Relaxed structures from a DFT study of Mo((CH3)3CN)2(N(CH3)2)2 adsorbed on Mo(321) precovered with 5.4 CH3 per nm²

They can include metastable forms and reference structures, such as a clean host or a free molecule. Learned potentials proposed many of the starting structures, and made any amorphous part.

A slab (C21H57Mo100N4), relaxed in rev-vdW-DF2 with the first 45 atoms held:
182
Lattice="13.6343 0 0 -5.9991 12.2436 0 0 0 32.5" pbc="T T F"
Mo 0 0 6
Mo 2.363 1.36 6
Mo 4.727 2.721 6
Mo 7.09 4.081 6
Mo 9.453 5.442 6
Mo -1.818 6.802 6
Mo 0.545 8.162 6
Mo 2.909 9.523 6
Mo 5.272 10.883 6
Mo 9.271 0.291 6.841
Mo 11.635 1.652 6.841
Mo 0.364 3.012 6.841
Mo 2.727 4.373 6.841
Mo 5.09 5.733 6.841
Mo 7.453 7.093 6.841
Mo -3.818 8.454 6.841
Mo -1.454 9.814 6.841
Mo 0.909 11.175 6.841
Mo 4.908 0.583 7.683
Mo 7.272 1.943 7.683
Mo 9.635 3.304 7.683
Mo -1.636 4.664 7.683
Mo 0.727 6.025 7.683
Mo 3.09 7.385 7.683
Mo 5.454 8.745 7.683
Mo 7.817 10.106 7.683
Mo -3.454 11.466 7.683
Mo 0.545 0.875 8.525
Mo 2.909 2.235 8.525
Mo 5.272 3.595 8.525
Mo 7.635 4.956 8.525
Mo 9.998 6.316 8.525
Mo -1.272 7.677 8.525
Mo 1.091 9.037 8.525
Mo 3.454 10.397 8.525
Mo 5.817 11.758 8.525
Mo 9.817 1.166 9.366
Mo 12.18 2.526 9.366
Mo 0.909 3.887 9.366
Mo 3.272 5.247 9.366
Mo 5.636 6.608 9.366
Mo 7.999 7.968 9.366
Mo -3.272 9.328 9.366
Mo -0.909 10.689 9.366
Mo 1.454 12.049 9.366
Mo 3.084 0.113 10.186
Mo 5.441 1.468 10.239
Mo 7.815 2.835 10.21
Mo 10.207 4.192 10.203
Mo -1.081 5.548 10.228
Mo 1.266 6.907 10.219
Mo 3.643 8.268 10.208
Mo 5.977 9.643 10.231
Mo -5.298 11.005 10.21
Mo 8.2 5.864 11.038
Mo -0.708 8.578 11.04
Mo 12.39 0.432 11.079
Mo 1.155 1.784 11.075
Mo 3.46 3.135 11.081
Mo 5.799 4.493 11.066
Mo -3.068 7.204 11.056
Mo 1.666 9.949 11.059
Mo 4.025 11.308 11.055
Mo -2.738 10.223 11.829
Mo 7.981 0.691 11.928
Mo 10.37 2.068 11.877
Mo -0.849 3.404 11.942
Mo 1.523 4.757 11.861
Mo 3.822 6.152 11.909
Mo 6.182 7.514 11.92
Mo 8.524 8.877 11.859
Mo -0.386 11.57 11.889
Mo 5.999 2.312 12.749
Mo 8.372 3.66 12.665
Mo 1.846 7.719 12.703
Mo -4.677 11.919 12.708
Mo 3.686 0.952 12.83
Mo 10.731 5.085 12.786
Mo -0.489 6.392 12.805
Mo 4.18 9.211 12.833
Mo 6.57 10.508 12.829
Mo 6.376 5.332 13.425
Mo -2.568 8.15 13.398
Mo 10.493 0.066 13.47
Mo 12.967 1.289 13.463
Mo 8.723 6.679 13.529
Mo -0.203 9.404 13.457
Mo 2.125 10.748 13.499
Mo 4.005 4.024 13.72
Mo 1.788 2.569 13.819
Mo -4.544 9.681 14.169
Mo 8.369 1.625 14.299
Mo 10.884 2.991 14.332
Mo -0.213 4.192 14.265
Mo 4.299 7.157 14.301
Mo 6.704 8.206 14.348
Mo 2.035 5.688 14.405
Mo -2.213 11.086 14.369
Mo 6.166 0.051 14.469
H 6.522 11.179 14.779
C 9.893 5.071 14.913
C -1.011 7.652 14.89
H 6.892 3.842 15.018
H -0.46 6.659 14.951
C 3.465 9.462 15.023
H 8.804 5.398 15.084
C 7.002 10.26 15.225
H -0.265 8.365 15.338
H 2.481 9.995 15.314
C 11.595 0.941 15.369
Mo 4.554 1.799 15.417
H 9.58 4.038 15.355
H 6.212 5.529 15.494
H 12.682 0.763 15.6
H -1.827 7.563 15.642
H 3.184 8.513 15.564
H 4.229 9.964 15.637
H -4.003 12.021 15.565
H 5.067 12.229 15.638
C 6.247 4.423 15.721
H 10.507 5.576 15.675
H 7.963 10.671 15.662
N 6.892 1.597 15.759
N 4.902 3.872 15.779
C 8.637 7.914 15.769
N 2.274 1.864 15.888
H 9.282 8.797 16.048
N -1.282 11.838 16.014
H 9.257 7.061 16.074
H 6.389 10.041 16.116
H 11.268 1.638 16.167
C -1.363 3.917 16.174
C 1.792 0.555 16.322
C 5.493 7.593 16.296
H -2.592 9.489 16.298
H -1.21 4.995 16.403
C 1.705 6.542 16.448
H 1.209 7.519 16.354
H 0.696 0.567 16.474
H 4.546 7.008 16.453
H 7.831 7.982 16.518
H 0.524 10.077 16.48
H 11.291 3.687 16.63
H -0.632 3.328 16.746
H 1.863 3.785 16.738
H 6.777 4.402 16.686
H 9.482 2.199 16.788
H 3.32 4.892 16.793
H 5.302 8.53 16.845
H 6.226 7.002 16.865
C 1.848 2.729 17.008
C 4.271 4.411 17.013
H 1.003 5.871 16.982
H 2.78 12.208 16.95
H 8.428 3.6 17.092
H 2.563 6.696 17.121
C 7.406 1.628 17.18
C -2.59 10.07 17.238
H 2.254 0.278 17.283
H 0.818 2.466 17.296
H -3.532 10.622 17.319
C -1.338 10.967 17.276
C 8.622 2.558 17.373
H -0.497 8.931 17.36
C -0.14 9.97 17.351
H 1.148 11.733 17.407
H 4.923 5.168 17.474
C 7.913 0.238 17.576
H 4.11 3.632 17.769
H 5.329 1.773 17.882
H 2.465 2.557 17.912
C 6.331 2.144 18.148
H 6.294 3.238 18.15
H -2.553 9.343 18.066
H 0.452 10.105 18.266
H 8.918 2.543 18.436
H 8.222 0.21 18.635
H 3.83 0.306 18.562
C -1.414 11.749 18.596
H -0.453 12.18 18.881
H 6.539 1.825 19.182
H -1.708 11.051 19.397

A slab (C21H57Mo100N4), relaxed in rev-vdW-DF2 with the first 45 atoms held:
182
Lattice="13.6343 0 0 -5.9991 12.2436 0 0 0 32.5" pbc="T T F"
Mo 0 0 6
Mo 2.363 1.36 6
Mo 4.727 2.721 6
Mo 7.09 4.081 6
Mo 9.453 5.442 6
Mo -1.818 6.802 6
Mo 0.545 8.162 6
Mo 2.909 9.523 6
Mo 5.272 10.883 6
Mo 9.271 0.291 6.841
Mo 11.635 1.652 6.841
Mo 0.364 3.012 6.841
Mo 2.727 4.373 6.841
Mo 5.09 5.733 6.841
Mo 7.453 7.093 6.841
Mo -3.818 8.454 6.841
Mo -1.454 9.814 6.841
Mo 0.909 11.175 6.841
Mo 4.908 0.583 7.683
Mo 7.272 1.943 7.683
Mo 9.635 3.304 7.683
Mo -1.636 4.664 7.683
Mo 0.727 6.025 7.683
Mo 3.09 7.385 7.683
Mo 5.454 8.745 7.683
Mo 7.817 10.106 7.683
Mo -3.454 11.466 7.683
Mo 0.545 0.875 8.525
Mo 2.909 2.235 8.525
Mo 5.272 3.595 8.525
Mo 7.635 4.956 8.525
Mo 9.998 6.316 8.525
Mo -1.272 7.677 8.525
Mo 1.091 9.037 8.525
Mo 3.454 10.397 8.525
Mo 5.817 11.758 8.525
Mo 9.817 1.166 9.366
Mo 12.18 2.526 9.366
Mo 0.909 3.887 9.366
Mo 3.272 5.247 9.366
Mo 5.636 6.608 9.366
Mo 7.999 7.968 9.366
Mo -3.272 9.328 9.366
Mo -0.909 10.689 9.366
Mo 1.454 12.049 9.366
Mo 3.086 0.121 10.236
Mo 5.458 1.456 10.226
Mo 7.816 2.825 10.201
Mo 10.193 4.196 10.183
Mo -1.094 5.552 10.227
Mo 1.261 6.916 10.228
Mo 3.635 8.278 10.216
Mo 5.987 9.645 10.239
Mo -5.274 10.999 10.231
Mo 1.092 1.778 11.048
Mo 3.468 3.121 11.035
Mo 5.826 4.492 11.03
Mo 8.217 5.85 11.038
Mo 12.354 0.404 11.074
Mo -3.06 7.232 11.053
Mo -0.694 8.589 11.058
Mo 1.675 9.943 11.07
Mo 3.998 11.287 11.118
Mo 3.805 6.129 11.845
Mo 8.015 0.675 11.945
Mo 10.336 2.083 11.879
Mo -0.94 3.424 11.878
Mo 1.448 4.8 11.894
Mo 6.182 7.482 11.877
Mo 8.513 8.86 11.882
Mo -2.724 10.246 11.899
Mo -0.302 11.578 11.882
Mo 8.366 3.716 12.65
Mo 1.883 7.771 12.746
Mo 3.678 0.97 12.796
Mo 6.002 2.305 12.759
Mo 10.753 5.086 12.811
Mo -0.493 6.433 12.836
Mo 4.21 9.108 12.788
Mo 6.617 10.443 12.79
Mo -4.71 11.844 12.803
Mo 12.801 1.274 13.424
Mo 1.551 2.618 13.43
Mo 6.342 5.32 13.405
Mo 8.688 6.652 13.45
Mo -2.616 8.165 13.423
Mo 3.998 4.018 13.452
Mo -0.153 9.434 13.485
Mo 4.557 12.137 13.652
Mo 2.143 10.754 13.819
Mo 4.394 6.976 14.246
Mo -2.115 11.062 14.22
Mo 8.531 1.698 14.316
Mo 10.827 2.991 14.307
Mo 2.086 5.5 14.318
Mo 6.248 0.308 14.447
Mo -0.291 4.163 14.388
Mo 6.749 8.189 14.407
Mo -4.511 9.529 14.418
C 2.278 0.876 14.757
H 1.494 0.083 14.931
H -0.498 6.692 14.92
C -1.003 7.704 14.882
C 10.046 5.29 15.005
H 1.804 1.799 15.268
H 9.044 5.769 15.283
H -0.255 8.371 15.381
H 3.064 0.661 15.508
H 4.361 3.713 15.482
H 9.76 4.302 15.51
H -1.857 7.639 15.597
H 12.512 1.034 15.654
H 4.798 1.764 15.696
C 3.433 4.303 15.747
H 10.797 5.771 15.651
H 6.29 9.816 15.695
N 5.202 11.599 15.742
H 1.741 8.067 15.793
H 7.311 11.662 15.759
H 6.527 3.749 15.9
H 4.49 9.622 15.878
N 2.325 10.652 15.876
C 12.449 0.022 16.107
Mo 9.139 0.148 16.143
N 7.351 1.215 16.08
C -1.414 3.336 16.175
H 2.762 3.578 16.232
C 0.688 5.175 16.206
C 8.356 8.368 16.214
C 5.351 10.228 16.168
C -3.244 10.364 16.182
H 11.372 2.593 16.284
H 1.514 5.931 16.309
C 5.523 7.09 16.252
H 7.719 7.464 16.3
H -0.213 10.075 16.266
H -2.337 11.03 16.309
H 9.358 7.944 16.396
H 3.821 4.972 16.53
H 4.469 6.776 16.455
H -0.582 2.786 16.649
H -0.192 5.725 16.576
H 6.13 6.231 16.576
H -4.037 10.918 16.718
C 5.042 1.517 16.753
H -1.69 4.18 16.828
C 2.077 8.369 16.797
H -2.97 9.487 16.785
H 4.904 0.437 16.926
H 0.939 4.392 16.936
H 3.153 8.162 16.865
C 6.633 3.442 16.955
H 5.677 7.911 16.967
C 1.821 9.852 17.034
C 6.484 1.917 17.074
H 8.09 9.028 17.058
H 12.555 0.174 17.197
C 0.322 10.113 17.227
H 7.615 3.781 17.307
H 5.539 10.141 17.261
H 4.307 2.049 17.379
H 9.368 3.11 17.409
H 5.863 3.951 17.556
H 1.564 7.761 17.559
H 0.159 11.112 17.647
N 9.938 1.11 17.777
H -0.117 9.371 17.913
C 9.849 2.503 18.183
H 3.583 9.978 18.33
C 2.516 10.235 18.349
H 10.857 2.92 18.37
C 6.736 1.478 18.527
H 4.906 11.615 18.521
H 2.403 11.306 18.572
H 6.41 0.442 18.691
C 10.665 0.399 18.814
H 7.788 1.545 18.807
H 11.613 0.918 19.065
H 9.288 2.628 19.133
H 6.148 2.117 19.205
H 2.052 9.673 19.176
H 10.078 0.347 19.756

A slab (C21H57Mo100N4), relaxed in rev-vdW-DF2 with the first 45 atoms held:
182
Lattice="13.6343 0 0 -5.9991 12.2436 0 0 0 32.5" pbc="T T F"
Mo 0 0 6
Mo 2.363 1.36 6
Mo 4.727 2.721 6
Mo 7.09 4.081 6
Mo 9.453 5.442 6
Mo -1.818 6.802 6
Mo 0.545 8.162 6
Mo 2.909 9.523 6
Mo 5.272 10.883 6
Mo 9.271 0.291 6.841
Mo 11.635 1.652 6.841
Mo 0.364 3.012 6.841
Mo 2.727 4.373 6.841
Mo 5.09 5.733 6.841
Mo 7.453 7.093 6.841
Mo -3.818 8.454 6.841
Mo -1.454 9.814 6.841
Mo 0.909 11.175 6.841
Mo 4.908 0.583 7.683
Mo 7.272 1.943 7.683
Mo 9.635 3.304 7.683
Mo -1.636 4.664 7.683
Mo 0.727 6.025 7.683
Mo 3.09 7.385 7.683
Mo 5.454 8.745 7.683
Mo 7.817 10.106 7.683
Mo -3.454 11.466 7.683
Mo 0.545 0.875 8.525
Mo 2.909 2.235 8.525
Mo 5.272 3.595 8.525
Mo 7.635 4.956 8.525
Mo 9.998 6.316 8.525
Mo -1.272 7.677 8.525
Mo 1.091 9.037 8.525
Mo 3.454 10.397 8.525
Mo 5.817 11.758 8.525
Mo 9.817 1.166 9.366
Mo 12.18 2.526 9.366
Mo 0.909 3.887 9.366
Mo 3.272 5.247 9.366
Mo 5.636 6.608 9.366
Mo 7.999 7.968 9.366
Mo -3.272 9.328 9.366
Mo -0.909 10.689 9.366
Mo 1.454 12.049 9.366
Mo 3.099 0.109 10.187
Mo 5.446 1.468 10.237
Mo 7.8 2.84 10.214
Mo 10.198 4.193 10.204
Mo -1.093 5.546 10.235
Mo 1.249 6.907 10.219
Mo 3.64 8.264 10.216
Mo 6 9.639 10.217
Mo -5.283 11.004 10.215
Mo 8.192 5.859 11.043
Mo 4.028 11.293 11.004
Mo 12.385 0.426 11.064
Mo 1.138 1.778 11.069
Mo 3.458 3.134 11.074
Mo 5.796 4.5 11.074
Mo -3.073 7.211 11.062
Mo -0.723 8.579 11.055
Mo 1.648 9.935 11.069
Mo 10.346 2.061 11.832
Mo -2.717 10.228 11.847
Mo 7.954 0.677 11.928
Mo -0.888 3.395 11.938
Mo 1.483 4.76 11.865
Mo 3.807 6.139 11.875
Mo 6.185 7.499 11.933
Mo 8.544 8.872 11.871
Mo -0.388 11.56 11.973
Mo 8.365 3.678 12.658
Mo 1.846 7.745 12.709
Mo -4.683 11.909 12.704
Mo 3.659 0.977 12.792
Mo 6.023 2.302 12.82
Mo 10.721 5.085 12.787
Mo -0.512 6.411 12.815
Mo 4.192 9.134 12.759
Mo 6.573 10.473 12.815
Mo -2.523 8.155 13.433
Mo 2.223 10.772 13.426
Mo 4.477 12.212 13.419
Mo 12.9 1.264 13.455
Mo 6.333 5.371 13.457
Mo 8.705 6.67 13.536
Mo 3.958 4.069 13.649
Mo -0.176 9.484 13.576
Mo 1.661 2.601 13.748
Mo -4.496 9.677 14.196
Mo 8.546 1.58 14.32
Mo 10.868 2.943 14.333
Mo -0.266 4.222 14.273
Mo 2.035 5.68 14.306
Mo 6.713 8.237 14.346
Mo 4.293 7.127 14.373
Mo -2.265 11.065 14.415
Mo 6.132 0.311 14.706
H 6.651 11.234 14.697
C 9.853 5.032 14.895
H 8.754 5.355 15.048
H 6.873 3.507 15.122
H -0.611 6.549 15.092
C -1.149 7.544 15.07
Mo 4.082 1.765 15.174
C 6.997 10.282 15.211
C 11.468 0.834 15.308
H 9.551 4.001 15.352
C 1.24 10.159 15.359
H 2.369 10.225 15.458
H 4.935 12.104 15.524
H 6.342 5.225 15.605
H -0.483 8.227 15.629
H -4.39 12.155 15.575
H 12.5 0.689 15.695
N 4.829 3.719 15.695
H 10.454 5.538 15.666
H -2.045 7.402 15.715
H 7.973 10.621 15.681
C 6.23 4.104 15.788
C 8.678 7.885 15.756
N 1.922 1.972 15.929
H 1.017 9.206 15.86
N 7.6 1.121 15.952
H 10.999 1.54 16.031
H 9.345 7.04 15.965
H 0.866 10.95 16.045
H 1.416 6.811 16.096
C 2.529 6.988 16.076
H 9.31 8.77 16.07
H 6.318 10.218 16.077
N -1.574 12.034 16.076
C -1.542 3.691 16.172
H 2.613 8.079 16.166
C 1.38 0.678 16.33
H -0.692 4.45 16.275
C 5.278 7.896 16.266
H 0.284 0.727 16.457
H 7.927 7.84 16.563
H 6.271 8.249 16.588
H 4.589 8.695 16.59
H 1.462 3.911 16.717
H -2.524 9.543 16.732
H -1.197 2.836 16.766
H 6.63 3.992 16.811
H 11.308 4.198 16.754
H 3.151 4.421 16.79
C 4.212 4.24 16.926
H 5.103 7 16.883
C 1.517 2.863 17.038
H 2.921 6.535 16.997
H -3.85 10.674 17.139
H 9.921 2.317 17.224
H 8.524 3.418 17.217
H 4.678 5.196 17.213
H 1.775 0.372 17.306
H 3.666 12.174 17.304
C 7.968 1.296 17.38
H 0.515 2.584 17.398
C -2.853 10.331 17.432
H -0.331 9.835 17.452
C -1.802 11.456 17.473
C 8.92 2.483 17.635
H 5.834 1.159 17.733
H 2.156 11.354 17.72
H 4.364 3.54 17.771
C 8.724 0.036 17.864
H 2.191 2.778 17.909
H 3.608 1.269 18.029
C -0.556 10.744 18.025
H 0.32 11.39 18.035
C 6.712 1.576 18.225
H 6.545 2.657 18.335
H -2.935 9.868 18.43
C 3.759 0.292 18.506
H 9.031 2.619 18.724
H 8.969 0.129 18.934
H 2.819 0.01 19.003
H -0.76 10.438 19.064
H 6.802 1.156 19.239
H 4.511 0.425 19.294

A slab (C21H57Mo100N4), relaxed in rev-vdW-DF2 with the first 45 atoms held:
182
Lattice="13.6343 0 0 -5.9991 12.2436 0 0 0 32.5" pbc="T T F"
Mo 0 0 6
Mo 2.363 1.36 6
Mo 4.727 2.721 6
Mo 7.09 4.081 6
Mo 9.453 5.442 6
Mo -1.818 6.802 6
Mo 0.545 8.162 6
Mo 2.909 9.523 6
Mo 5.272 10.883 6
Mo 9.271 0.291 6.841
Mo 11.635 1.652 6.841
Mo 0.364 3.012 6.841
Mo 2.727 4.373 6.841
Mo 5.09 5.733 6.841
Mo 7.453 7.093 6.841
Mo -3.818 8.454 6.841
Mo -1.454 9.814 6.841
Mo 0.909 11.175 6.841
Mo 4.908 0.583 7.683
Mo 7.272 1.943 7.683
Mo 9.635 3.304 7.683
Mo -1.636 4.664 7.683
Mo 0.727 6.025 7.683
Mo 3.09 7.385 7.683
Mo 5.454 8.745 7.683
Mo 7.817 10.106 7.683
Mo -3.454 11.466 7.683
Mo 0.545 0.875 8.525
Mo 2.909 2.235 8.525
Mo 5.272 3.595 8.525
Mo 7.635 4.956 8.525
Mo 9.998 6.316 8.525
Mo -1.272 7.677 8.525
Mo 1.091 9.037 8.525
Mo 3.454 10.397 8.525
Mo 5.817 11.758 8.525
Mo 9.817 1.166 9.366
Mo 12.18 2.526 9.366
Mo 0.909 3.887 9.366
Mo 3.272 5.247 9.366
Mo 5.636 6.608 9.366
Mo 7.999 7.968 9.366
Mo -3.272 9.328 9.366
Mo -0.909 10.689 9.366
Mo 1.454 12.049 9.366
Mo 3.094 0.117 10.224
Mo 5.452 1.476 10.22
Mo 7.818 2.835 10.222
Mo 10.18 4.196 10.218
Mo -1.094 5.559 10.221
Mo 1.276 6.911 10.222
Mo 3.633 8.281 10.223
Mo 6.003 9.633 10.218
Mo -5.271 11.003 10.218
Mo 12.384 0.404 11.048
Mo 5.83 4.492 11.042
Mo 1.108 1.778 11.068
Mo 3.483 3.149 11.069
Mo 8.21 5.863 11.07
Mo -3.083 7.214 11.054
Mo -0.706 8.587 11.069
Mo 1.647 9.928 11.06
Mo 4.015 11.3 11.07
Mo 7.992 0.684 11.862
Mo 10.361 2.046 11.922
Mo -0.921 3.402 11.857
Mo 1.434 4.772 11.904
Mo 3.82 6.136 11.912
Mo 6.184 7.496 11.864
Mo 8.546 8.862 11.924
Mo -2.732 10.213 11.87
Mo -0.364 11.578 11.93
Mo 8.357 3.701 12.731
Mo -0.534 6.404 12.734
Mo 4.217 9.116 12.75
Mo 3.635 0.996 12.756
Mo 6.031 2.33 12.775
Mo 10.753 5.032 12.784
Mo 1.815 7.75 12.781
Mo 6.538 10.52 12.751
Mo -4.701 11.865 12.78
Mo 1.645 2.662 13.445
Mo 12.881 1.314 13.51
Mo 3.984 4.005 13.461
Mo 6.322 5.375 13.497
Mo 8.712 6.701 13.513
Mo -2.587 8.096 13.5
Mo -0.195 9.42 13.515
Mo 2.134 10.809 13.507
Mo 4.507 12.128 13.506
Mo 6.114 0.202 14.277
Mo 8.56 1.502 14.312
Mo 10.888 2.899 14.289
Mo -0.346 4.216 14.327
Mo 4.342 6.982 14.266
Mo 6.747 8.292 14.314
Mo -4.606 9.733 14.281
Mo -2.191 10.999 14.311
Mo 1.936 5.648 14.367
C 7.562 6.142 15.43
C -1.356 8.898 15.445
C 3.365 11.612 15.441
H -0.488 1.272 15.633
H 6.993 5.19 15.618
H -1.911 7.941 15.646
H 2.8 10.658 15.644
C -1.025 2.272 15.735
H 8.599 5.909 15.762
H -0.326 8.719 15.831
H 4.387 11.419 15.838
C 9.365 2.758 16.038
C 4.754 0.006 16.085
H 8.898 0.124 16.122
H 9.888 3.751 16.104
C 0.341 5.546 16.072
H -0.781 5.552 16.083
H 0.582 6.626 16.135
C 7.657 9.538 16.093
H -1.818 9.641 16.142
H 4.939 1.092 16.225
H -0.239 2.923 16.196
H 8.306 3.063 16.182
C 3.269 6.307 16.183
H 7.154 6.867 16.173
H 7.894 10.618 16.225
H 6.555 9.505 16.286
H -2.345 12.167 16.287
H 4.366 6.478 16.381
H 11.876 2.091 16.541
H 5.812 3.364 16.627
H 3.095 5.314 16.637
H 2.74 7.07 16.777
H 9.678 2.17 16.918
H -3.027 6.273 16.887
H 8.156 8.966 16.893
H -0.719 11.69 16.879
H 0.684 5.054 16.997
H 7.177 1.508 17.642
H 5.615 4.861 17.586
C 5.759 3.776 17.658
H 9.318 7.117 17.793
H 11.526 4.169 17.851
C 10.193 6.465 17.9
H 4.86 3.334 18.137
H 5.718 8.101 18.122
N 6.959 3.47 18.418
H -2.661 7.01 18.473
C 7.116 2.04 18.615
N 9.831 5.224 18.561
C 10.998 4.391 18.799
H 4.6 6.999 18.969
C 5.312 7.826 19.107
H 6.25 1.615 19.163
H 8.029 1.817 19.183
H 10.715 3.435 19.262
H 7.856 8.883 19.286
Mo 8.076 4.798 19.391
H -1.911 4.9 19.468
N 7.154 6.3 19.457
H 4.767 8.693 19.511
C 6.446 7.408 20.059
C 7.433 8.572 20.252
H 6.924 9.437 20.702
H 8.259 8.264 20.91
N 8.443 4.079 20.957
H 5.182 6.125 21.283
C 5.858 6.983 21.413
H 9.111 1.66 21.882
H 5.294 7.812 21.867
H 10.525 2.743 21.981
H 6.663 6.687 22.101
C 8.617 3.733 22.344
C 9.548 2.51 22.427
H 6.787 2.553 22.408
H 10.219 5.179 22.636
H 6.572 4.255 22.889
C 7.246 3.39 22.953
H 8.597 5.803 23.031
C 9.25 4.921 23.089
H 9.704 2.211 23.474
H 7.354 3.104 24.011
H 9.412 4.672 24.149

A slab (C21H57Mo100N4), relaxed in rev-vdW-DF2 with the first 45 atoms held:
182
Lattice="13.6343 0 0 -5.9991 12.2436 0 0 0 32.5" pbc="T T F"
Mo 0 0 6
Mo 2.363 1.36 6
Mo 4.727 2.721 6
Mo 7.09 4.081 6
Mo 9.453 5.442 6
Mo -1.818 6.802 6
Mo 0.545 8.162 6
Mo 2.909 9.523 6
Mo 5.272 10.883 6
Mo 9.271 0.292 6.842
Mo 11.635 1.652 6.842
Mo 0.364 3.012 6.842
Mo 2.727 4.373 6.842
Mo 5.09 5.733 6.842
Mo 7.453 7.094 6.842
Mo -3.818 8.454 6.842
Mo -1.454 9.814 6.842
Mo 0.909 11.175 6.842
Mo 4.908 0.583 7.683
Mo 7.272 1.943 7.683
Mo 9.635 3.304 7.683
Mo -1.636 4.664 7.683
Mo 0.727 6.025 7.683
Mo 3.09 7.385 7.683
Mo 5.454 8.745 7.683
Mo 7.817 10.106 7.683
Mo -3.454 11.466 7.683
Mo 0.545 0.874 8.525
Mo 2.909 2.235 8.525
Mo 5.272 3.595 8.525
Mo 7.635 4.956 8.525
Mo 9.998 6.316 8.525
Mo -1.272 7.676 8.525
Mo 1.091 9.037 8.525
Mo 3.454 10.397 8.525
Mo 5.817 11.758 8.525
Mo 9.817 1.166 9.366
Mo 12.18 2.526 9.366
Mo 0.909 3.887 9.366
Mo 3.272 5.247 9.366
Mo 5.636 6.608 9.366
Mo 7.999 7.968 9.366
Mo -3.272 9.328 9.366
Mo -0.909 10.689 9.366
Mo 1.454 12.049 9.366
Mo 3.093 0.116 10.224
Mo 5.452 1.476 10.22
Mo 7.818 2.835 10.222
Mo 10.18 4.196 10.218
Mo -1.094 5.559 10.221
Mo 1.276 6.911 10.222
Mo 3.633 8.281 10.223
Mo 6.003 9.633 10.218
Mo -5.271 11.003 10.218
Mo 12.384 0.404 11.049
Mo 5.83 4.492 11.042
Mo 1.108 1.778 11.068
Mo 3.483 3.148 11.069
Mo 8.21 5.863 11.07
Mo -3.083 7.214 11.054
Mo -0.706 8.587 11.069
Mo 1.647 9.927 11.06
Mo 4.015 11.3 11.07
Mo 7.992 0.684 11.862
Mo 10.361 2.045 11.921
Mo -0.921 3.401 11.857
Mo 1.434 4.771 11.904
Mo 3.82 6.136 11.912
Mo 6.184 7.495 11.864
Mo 8.546 8.862 11.924
Mo -2.732 10.213 11.871
Mo -0.364 11.578 11.931
Mo 8.357 3.701 12.731
Mo -0.535 6.403 12.735
Mo 3.635 0.996 12.756
Mo 6.031 2.329 12.775
Mo 10.753 5.031 12.784
Mo 1.814 7.75 12.781
Mo 4.217 9.115 12.751
Mo 6.538 10.519 12.752
Mo -4.701 11.865 12.781
Mo 1.645 2.662 13.445
Mo 12.882 1.313 13.51
Mo 3.983 4.005 13.461
Mo 6.321 5.375 13.498
Mo 8.711 6.701 13.514
Mo -2.587 8.095 13.5
Mo -0.196 9.42 13.515
Mo 2.133 10.809 13.507
Mo 4.507 12.128 13.507
Mo 6.114 0.202 14.278
Mo 8.56 1.503 14.312
Mo 10.888 2.899 14.289
Mo -0.346 4.216 14.328
Mo 4.343 6.982 14.266
Mo 6.747 8.291 14.315
Mo -4.607 9.732 14.282
Mo -2.192 10.998 14.311
Mo 1.936 5.648 14.368
C 7.562 6.139 15.43
C -1.356 8.897 15.446
C 3.364 11.612 15.441
H -0.489 1.272 15.633
H 6.996 5.186 15.618
H -1.911 7.939 15.646
H 2.798 10.658 15.643
C -1.026 2.272 15.736
H 8.6 5.907 15.76
H -0.327 8.718 15.832
H 4.385 11.419 15.84
C 9.366 2.757 16.038
C 4.751 0.004 16.085
H 8.896 0.124 16.122
H 9.897 3.747 16.102
C 0.338 5.545 16.073
H -0.784 5.55 16.083
H 0.579 6.625 16.135
C 7.658 9.533 16.097
H -1.819 9.64 16.142
H 4.935 1.09 16.225
H -0.24 2.923 16.197
H 8.311 3.071 16.188
C 3.263 6.312 16.183
H 7.154 6.862 16.175
H 7.891 10.612 16.231
H 6.556 9.495 16.293
H -2.347 12.163 16.286
H 4.36 6.489 16.381
H 11.876 2.09 16.543
H 5.794 3.358 16.608
H 3.093 5.32 16.64
H 2.732 7.075 16.774
H 9.679 2.168 16.917
H -3.046 6.279 16.915
H 8.16 8.96 16.896
H -0.721 11.69 16.88
H 0.681 5.053 16.998
H 7.167 1.504 17.607
C 5.741 3.767 17.641
H 5.596 4.851 17.573
H 9.286 7.111 17.814
H 11.511 4.177 17.873
C 10.165 6.464 17.925
H 4.842 3.323 18.12
H 5.665 8.078 18.146
N 6.942 3.459 18.398
H -2.698 7.013 18.506
C 7.105 2.028 18.584
N 9.806 5.218 18.579
C 10.977 4.391 18.82
H 4.557 6.956 18.98
H 6.241 1.595 19.131
H 8.02 1.804 19.148
C 5.26 7.788 19.128
H 10.696 3.431 19.275
H 7.792 8.869 19.317
Mo 8.047 4.78 19.393
H -1.938 4.9 19.495
N 7.117 6.278 19.464
H 4.705 8.645 19.541
C 6.397 7.372 20.078
C 7.372 8.544 20.281
H 6.854 9.4 20.739
H 8.201 8.239 20.937
N 8.4 4.046 20.955
H 5.145 6.066 21.289
C 5.814 6.928 21.427
H 9.001 1.588 21.826
H 5.242 7.748 21.89
H 10.441 2.634 21.96
H 6.621 6.634 22.112
C 8.554 3.661 22.334
C 9.454 2.413 22.393
H 6.694 2.527 22.353
H 10.19 5.058 22.676
C 7.17 3.336 22.925
H 6.518 4.219 22.881
C 9.21 4.814 23.113
H 8.581 5.714 23.069
H 9.595 2.085 23.434
H 7.263 3.018 23.975
H 9.354 4.537 24.169
